DFT results

crystal & space group & theory & remark & net magnetization [Bohr magnetons per atom] \\
\hline
InSbS3 & Pnma & r²SCAN+rVV10 & - & 0.00 \\
Sn$_{3}$TiO$_{6}$ & R3, No. 146 & r²SCAN & - & 0.00 \\
WFeGe & F-43m & rev-vdW-DF2 & - & 0.00 \\
lead hafnate (PbHfO$_{3}$) & R-3, No. 148 & r²SCAN & - & 0.00 \\
MgSc$_{2}$B$_{4}$N & R-3m, No. 166 & r²SCAN & - & 0.00 \\
Au$_{6}$Y$_{2}$Ca & I4/mmm, No. 139 & r²SCAN & - & 0.00 \\
tantalum trifluoride (TaF$_{3}$) & Immm, No. 71 & r²SCAN+rVV10 & - & 0.00 \\
Pb$_{2}$Sr & P-3m1, No. 164 & r²SCAN & - & 0.00 \\
Rb$_{2}$GeCl$_{6}$ & Fm-3m, No. 225 & r²SCAN+rVV10 & - & 0.00 \\
VAuCu$_{2}$Se$_{4}$ & P-3m1, No. 164 & r²SCAN & the magnetic order is undecided & 0.21 \\
SnGa$_{2}$MoTa$_{8}$ & Cccm, No. 66 & PBEsol & - & 0.00 \\
Ta$_{2}$CN & P4/mmm, No. 123 & r²SCAN & - & 0.00 \\
GaGe3Si4 & Pmm2 & r²SCAN & - & 0.00 \\
beta-GaSe & P63/mmc & r²SCAN & - & 0.00 \\
Nb$_{2}$GaScO$_{8}$ & Cm, No. 8 & r²SCAN & - & 0.00 \\
In$_{2}$MgSiP$_{4}$ & I-4, No. 82 & r²SCAN+rVV10 & - & 0.00 \\
TiCu$_{2}$Te$_{3}$ & C222$_{1}$, No. 20 & r²SCAN+rVV10 & - & 0.00 \\
VNa$_{5}$S$_{4}$ & P2$_{1}$/m, No. 11 & HSE06 & - & 0.00 \\
Be$_{8}$Ni$_{4}$Co & I-42m, No. 121 & r²SCAN & - & 0.00 \\
CrKr$_{2}$F$_{10}$ & R-3m, No. 166 & r²SCAN+rVV10 & - & 0.00 \\
MgS$_{2}$O$_{6}$Cl$_{2}$ & P-3, No. 147 & optB86b-vdW & - & 0.00 \\
Mg3Al8Si3P14 & P1 & PBEsol & - & 0.00 \\
Hg$_{3}$O & P3$_{1}$21, No. 152 & r²SCAN+D4 & - & 0.00 \\
thallic sulfide (Tl$_{2}$S$_{3}$) & P6$_{3}$mc, No. 186 & optB86b-vdW & - & 0.00 \\
ScFeCo2 & Fm-3m & r²SCAN & - & 1.26 \\
MoCoHg$_{2}$O$_{6}$ & P-1, No. 2 & r²SCAN+U & - & 0.00 \\
Ga$_{4}$ZnHg$_{3}$Cs$_{4}$Te$_{12}$ & C2/c, No. 15 & r²SCAN+rVV10 & - & 0.00 \\
BeZr$_{3}$B$_{5}$ & P-62m, No. 189 & r²SCAN & - & 0.00 \\
2H-germanium carbide & - & HSE06 & - & 0.00 \\
RhLi$_{5}$N$_{4}$ & P4/m, No. 83 & r²SCAN & - & 0.00 \\
InScSeS & R3m, No. 160 & HSE06+D3 & - & 0.00 \\
LaMgZnNbN4 & P1 & r²SCAN & - & 0.00 \\